First-principles data

BaAl2As2O7 [R32] | HSE06 | calculated band gap: 5.7 eV
Ba2SrTeO6 [C2/m, No. 12] | G0W0 with spin-orbit coupling | calculated band gap: 6.0 eV